Computed values

IrSi2 in Cmce / r2SCAN meta-GGA / imaginary part of the dielectric constant due to interband transitions at 3 eV 8.4 / imaginary part of the dielectric constant due to interband transitions at 5 eV 11
Hf2Mn5AlB2 in P4/mbm / r2SCAN meta-GGA / cell volume per atom 12.5 Å^3/atom
CsNaGa2I8 in R-3 / r2SCAN+rVV10 / energy above the ground-state hull 0.0 meV atom⁻¹ / cohesive energy (E_coh) 2.59 eV per atom / mass per unit volume 4.45 g/cm^3 / formation energy per atom including spin-orbit coupling -0.948 eV per atom
La6P2N in P21/c / r2SCAN+rVV10 / Bader volume averaged over La sites 28.6 Å³ / Bader volume averaged over P sites 30.1 Å³ / Bader volume averaged over N sites 14.8 Å³
Ag4Ga2Al3 in P3m1 / r2SCAN meta-GGA / N(EF) 0.31 per eV per atom
hafnium tetrabromide in P2/c / r2SCAN+rVV10 / electron effective mass along c 1.6 mₑ / electron effective mass perpendicular to the bc plane 3.8 mₑ / electron effective mass along b 7.9 mₑ
IrGe in Pnma / r2SCAN meta-GGA / imaginary part of the dielectric constant due to interband transitions at 3 eV 13 / imaginary part of the dielectric constant due to interband transitions at 5 eV 12
La4IrTe2S in P2/m / r2SCAN+rVV10 / 5d-projected local density of states at the Fermi level per eV per lanthanum atom 1.02 / 4f-projected local density of states at the Fermi level per eV per lanthanum atom 0.10 / 5d-projected local density of states at the Fermi level per eV per iridium atom 0.20 / 5s-projected local density of states at the Fermi level per eV per tellurium atom 0.010 / 5p-projected local density of states at the Fermi level per eV per tellurium atom 0.11 / 3p-projected local density of states at the Fermi level per eV per sulfur atom 0.059
CuGaTe4Cl4 in P21/c / r2SCAN+rVV10 / cell volume per atom 29.0 Å^3/atom
NaIr4S8 in Cm / r2SCAN meta-GGA / average Na Bader charge 0.87 e / average Ir Bader charge 0.61 e / average S Bader charge -0.41 e
Nb2Ni2Pd in P4/mbm / r2SCAN meta-GGA / volume-specific absorption cross-section σ_abs/V of a small sphere in H₂O (400–700 nm) 8.1 μm²/μm³ / volume-specific absorption cross-section σ_abs/V of a small sphere in H₂O (700–1350 nm) 4.3 μm²/μm³
Chevrel-phase DyMo6Se8 / r2SCAN meta-GGA / elastic stiffness C15 2.4 GPa
CsZnPuSe3 in Cmcm / r2SCAN+rVV10 / electron effective mass along c 1.9 mₑ / electron effective mass along the a axis 5.6 mₑ
YPd2Bi in Fm-3m / r2SCAN meta-GGA / Bader volume averaged over Y sites 14.7 Å³ / Bader volume averaged over Pd sites 21.2 Å³ / Bader volume averaged over Bi sites 24.8 Å³
L12 Mn3Sb in Pm-3m / r2SCAN meta-GGA (remark: metallic, and in good metals electrons carry most of the heat) / electronic contribution to the thermal conductivity (WF law, PBEsol, 300 K) 22 W m⁻¹ K⁻¹ / ratio of bulk to shear moduli (K/G) 1.64 / P-wave velocity VP 4.18 km/s / S-wave velocity VS 2.42 km/s / average speed of sound 2.69 km/s / Debye temperature θD 316 K / κ_min 0.78 W m⁻¹ K⁻¹
Ba7Sr8 in P42/mnm / r2SCAN meta-GGA / Bader volume averaged over Ba sites 60.6 Å³ / Bader volume averaged over Sr sites 63.2 Å³